orthorhombic Zr2CuGe4 (Cmcm, #63), DFT-r2SCAN optimised structure, c0 < a0 < b0 | r2SCAN + Boltzmann transport with a constant mean free path (remark: this method missed its lab check; so anisotropic that a polycrystal's value can lie far from the mean) | apparent carrier density from the size of the mean Hall coefficient at 295 K 0.685 ×10²² cm⁻³ | Hall mobility at 295 K per nm of mean free path 3.94 cm²/(V s)
W(NtBu)2(NMe2)2 adsorbed on bare cubic TaN(100), distorted, adsorbed without dissociation, 0.65/nm² | vdW-DF2 (remark: the same calculation in r2SCAN+rVV10 missed its lab check; the clean slab has a lower form in this method; the thin slab distorts; the surface is metastable, as it has a lower form; at best metastable, as a reacted form is lower in r2SCAN+rVV10; a bond of the surface opens) | adsorption energy (negative if bound) -3.42 eV
tetragonal MoSi2 (I4/mmm, #139), free-standing [100] nanowire (d = 1.65 nm), 51 atoms per unit cell, composition Mo17Si34 | r2SCAN (remark: not checked against measurements; magnetic here, unlike the bulk, perhaps spuriously) | excess energy over the bulk crystal (0 K) 0.524 eV/atom | excess energy per nominal surface area (0 K) 2.59 J/m²
Cu–Ba pair (neutral atoms, isolated), for the lowest-energy unrestricted determinant found | scalar-relativistic r2SCAN | expectation value of S² (0.3 Å apart) 0.75 | expectation value of S² (0.35 Å apart) 0.75 | expectation value of S² (0.4 Å apart) 0.75 | expectation value of S² (0.45 Å apart) 3.76 | expectation value of S² (0.5 Å apart) 8.75 | expectation value of S² (0.6 Å apart) 3.76